Within r2SCAN, chalcopyrite AlCuTe2 is found to have a bandgap at T = 300 K calculated with r²SCAN+rVV10 of 1.53 eV. In experiments on it, the band gap is 2.06 eV (chalcopyrite, 300 K).
2-MnP4 (at 300 K) was studied in r2SCAN, where its lattice thermal conductivity κL of an individual 100 nm crystallite along the a axis equals 30 W/m·K, its κL along b in a single 100 nm grain equals 26 W/m·K and its intragranular κ_lat along the c axis (grain size 100 nm) equals 28 W/m·K.
Within PBEsol + spin-orbit coupling, orthorhombic CoTh [Cmcm, no. 63] is found to have a median phonon energy weighted by contribution to the resistivity at 77 K of 9.5 meV.
Within r2SCAN, tetragonal HfZnCu2S4 [I-42m, no. 121] (remark: signs depend on the cell's orientation) is found to have a Pockels coefficient r41 of -2.67 pm/V and a Pockels coefficient r63 of -1.97 pm/V.
Within HSE06 + spin-orbit coupling, conduction-band electrons in 4H-ZnSe [P63mc, no. 186] is found to have a 600 K Seebeck coefficient when doped to 1e+18 carriers per cubic centimeter of -330 μV/K, a 600 K Seebeck coefficient when doped to 1e+19 carriers per cubic centimeter of -150 μV/K and a 600 K Seebeck coefficient when doped to 1e+20 carriers per cubic centimeter of -45 μV/K.
Within HSE06 + spin-orbit coupling, conduction-band electrons in monoclinic IrSi3P3 [P21, no. 4] is found to have a 900 K Seebeck coefficient when doped to 1e+18 carriers per cubic centimeter of -693 μV/K, a 900 K Seebeck coefficient when doped to 1e+19 carriers per cubic centimeter of -495 μV/K, a 900 K Seebeck coefficient when doped to 1e+20 carriers per cubic centimeter of -300 μV/K and a 900 K Seebeck coefficient when doped to 1e+21 carriers per cubic centimeter of -122 μV/K.
Within r2SCAN+rVV10 and r2SCAN, Sm3Au3Sb4 [I-43d] is found to have a stiffness coefficient c11 of 148 GPa, a stiffness coefficient c12 of 60.6 GPa and a stiffness coefficient c44 of 48.2 GPa.
Within r2SCAN+U, CoCaSi2O6 pyroxene is found to have a pressure shift rate of the highest-frequency vibrational mode of 5.4 cm-1/GPa, a mode Grüneisen parameter γ(ω_max) of 0.58, a lowest mode gamma of vibrations at 50 cm-1 or higher of 0.13 and a bulk modulus of 114 GPa.
monoclinic K2OHBr [P21/m, no. 11] was studied in r2SCAN, where its vibrational free energy at 50 K equals 79 meV atom⁻¹, its vibrational free energy at 100 K equals 74 meV atom⁻¹, its vibrational free energy at 200 K equals 54 meV atom⁻¹, its vibrational free energy at 298 K equals 24 meV atom⁻¹, its vibrational free energy at 600 K equals -107 meV atom⁻¹ and its vibrational free energy at 1000 K equals -336 meV atom⁻¹.
rhombohedral Mn3Mg8O11 [R-3m, no. 166] (at 300 K) was studied in r2SCAN+U, where its cubic anharmonic force as a percentage of the harmonic force at classical thermal displacements equals 14 and its four-phonon scattering as a percentage of all scattering of heat-carrying phonons equals 10.
Within r2SCAN + spin-orbit coupling, p-type conduction in triclinic C12H21N2NaS [P-1, no. 2] (remark: The holes are so heavy that they may hop rather than move in bands, which the calculation assumes) is found to have a 600 K Seebeck coefficient when doped to 1e+18 carriers per cubic centimeter of 715 μV/K, a 600 K Seebeck coefficient when doped to 1e+19 carriers per cubic centimeter of 516 μV/K, a 600 K Seebeck coefficient when doped to 1e+20 carriers per cubic centimeter of 316 μV/K and a 600 K Seebeck coefficient when doped to 1e+21 carriers per cubic centimeter of 109 μV/K.
cubic RuScSr2O6 [Fm-3m, no. 225] was studied in r2SCAN, where its net magnetic moment μ equals 0.00 μB/atom.